MS-B86bl run on TiHfZrTaSe₈ (space group Cm) (remark: doubtful: it includes the strain energy of another functional's geometry) finished: ΔE_mix vs. C2/m TiHf₂TaSe₈ and C2/m TiZr₂TaSe₈ = -0.200 meV atom⁻¹